Calculated properties

| Formula | Symmetry | System | Functional | Remark | Result |
|---|---|---|---|---|---|
| Mg4La2RhAg | Amm2 | K substituting for La (13-fold site), 1 in 8 | DFT (PBEsol) | - | mean density of states in a window of roughly ±0.4 eV centred on EF 0.607 states/eV per atom |
| AlTi₂ | P6̄2m | neutral Al vacancy, 36-atom host supercell | DFT (PBEsol) | - | mean density of states in a window of roughly ±0.4 eV centred on EF 0.989 states/eV per atom |
| B2 AlIr | - | - | revTPSS | - | mean density of states in a window of roughly ±0.4 eV centred on EF 0.351 states/eV per atom |
| NiFeSr₂O₆ | Fm3̄m | - | vdW-DF | - | mean density of states in a window of roughly ±0.4 eV centred on EF 0.588 states/eV per atom; maximum local spin moment 2.602 μ_B |
| CoFeSi | Pnma | - | OFR2 | - | mean density of states in a window of roughly ±0.4 eV centred on EF 0.942 states/eV per atom; spin polarization near the Fermi level -38.75 %; maximum local spin moment 1.898 μ_B |
| CaF2-type Al₂Pt | - | Zn incorporated on the Pt sublattice, x_Zn = 25% | vdW-DF3-opt1 | - | mean density of states in a window of roughly ±0.4 eV centred on EF 0.352 states/eV per atom |
| Zr₂Hf₃C₃N₂ | Cm | P incorporated on the C sublattice (site 3 of 3), sublattice concentration 1/9 | SOGGA | - | mean density of states in a window of roughly ±0.4 eV centred on EF 0.237 states/eV per atom |
| Zr₅Si₄ | P6₃/mcm | - | vdW-DF-cx | - | mean density of states in a window of roughly ±0.4 eV centred on EF 0.527 states/eV per atom |
| SnReMo₂S₈ | Imm2 | - | BEEF-vdW | - | mean density of states in a window of roughly ±0.4 eV centred on EF 0.112 states/eV per atom |
| YIrZn | P31m | neutral Y interstitial, 27-atom cell | DFT-LDA | doubtful: a label or description may not fit the structure that was computed | mean density of states in a window of roughly ±0.4 eV centred on EF 0.531 states/eV per atom |
| CoNi3GeSi3 | Pmm2 | Au substituting for Ni (10-fold site), 1 in 12 | r2SCAN meta-GGA | - | mean density of states in a window of roughly ±0.4 eV centred on EF 0.197 states/eV per atom |
| HfW2TiO8 | Immm | - | DFT (PBEsol) | - | mean density of states in a window of roughly ±0.4 eV centred on EF 0.346 states/eV per atom |